Computed values

Q: What does PBEsol give for Ti2FeCoNi2GaAl (space group Pmm2) (superlattice period 1 + 1)?
A: The total magnetic moment per atom is 0.06 Bohr magnetons per atom.

Task: estimate the r²SCAN result for MoWIr2Co4 (space group Amm2) (superlattice period 1 + 1).
Answer: total magnetic moment per atom 0.46 Bohr magnetons per atom

Q: What does MGGAC give for Fe2Co2Al3Si (space group P4mm) (superlattice period 2 + 2)?
A: The total magnetic moment per atom is 0.14 Bohr magnetons per atom.

Q: What does r²SCAN give for FePd2Ag (space group P4/mmm)?
A: The total magnetic moment per atom is 0.97 Bohr magnetons per atom.

Task: estimate the PBEsol result for FeNiPd3Au (space group Pmma) (superlattice period 2 + 2).
Answer: total magnetic moment per atom 0.77 Bohr magnetons per atom

Task: estimate the r2SCAN+SOC result for CrFeIr6 (space group Pmma) (superlattice period 2 + 2) (remark: not the ground state).
Answer: total magnetic moment per atom 0.58 Bohr magnetons per atom

Task: estimate the TM result for Ti2Co4CuRh (space group P4/mmm) (superlattice period 2 + 2).
Answer: total magnetic moment per atom 0.35 Bohr magnetons per atom

Q: What does HSEsol give for HfFeIr2Co2AlGa (space group Pm) (superlattice period 2 + 2)?
A: The total magnetic moment per atom is 0.75 Bohr magnetons per atom.

Task: estimate the r²SCAN result for Co8FeAg (space group P2/c) (superlattice period 2 + 2).
Answer: total magnetic moment per atom 1.75 Bohr magnetons per atom

Q: What does PBEsol give for Mn2FeGe3 (space group Cmmm)?
A: The total magnetic moment per atom is 0.86 Bohr magnetons per atom.

Task: estimate the HSE06 result for U2SOTe2 (space group P-4m2) (superlattice period 1 + 1).
Answer: total magnetic moment per atom 0.67 Bohr magnetons per atom

Q: What does r²SCAN give for Fe4InGa (space group P-3m1) (superlattice period 2 + 2)?
A: The total magnetic moment per atom is 1.69 Bohr magnetons per atom.

Q: What does HISS give for Co2Cu3Pd3 (space group Pmmn) (superlattice period 2 + 2)?
A: The total magnetic moment per atom is 0.60 Bohr magnetons per atom.

Q: What does HSE12s give for NpAlGa (space group P6/mmm) (superlattice period 2 + 2)?
A: The total magnetic moment per atom is 1.33 Bohr magnetons per atom.

Q: What does r2SCAN+D3(BJ)+SOC give for ZrVTe4 (space group P-3m1) (superlattice period 1 + 1)?
A: The total magnetic moment per atom is 0.23 Bohr magnetons per atom.

Q: What does HSE06 give for MgMnSe2 (space group P4/mmm) (1 + 1 superlattice) (remark: not the ground state)?
A: The total magnetic moment per atom is 1.25 Bohr magnetons per atom.

Task: estimate the TPSS result for CaFeRuNi3 (space group P6/mmm) (superlattice period 1 + 1).
Answer: total magnetic moment per atom 0.77 Bohr magnetons per atom

Q: What does TM give for CeAuGe (space group P6_3mc)?
A: The total magnetic moment per atom is 0.34 Bohr magnetons per atom.

Task: estimate the LDA result for Ti4CrWGa4 (space group P4/m).
Answer: total magnetic moment per atom 0.22 Bohr magnetons per atom

Q: What does rev-vdW-DF2 give for Mo2Ni3Pt3 (space group R-3m) (1 + 1 superlattice) (remark: doubtful)?
A: The total magnetic moment per atom is 0.21 Bohr magnetons per atom.

Q: What does PBEsol give for TiCu2Al (space group P4/mmm)?
A: The total magnetic moment per atom is 0.15 Bohr magnetons per atom.

Task: estimate the PBEsol result for MoWCoNi (space group P4/mmm) (superlattice period 2 + 2).
Answer: total magnetic moment per atom 0.10 Bohr magnetons per atom

Task: estimate the r2SCAN+D3(BJ) result for MnCrS4 (space group P-6m2) (superlattice period 1 + 1).
Answer: total magnetic moment per atom 0.41 Bohr magnetons per atom

Q: What does rev-vdW-DF2 give for a two-dimensional crystal of FeCl2 (parallel bilayer, Cl-on-Cl stacking)?
A: The total magnetic moment per atom is 1.33 Bohr magnetons per atom.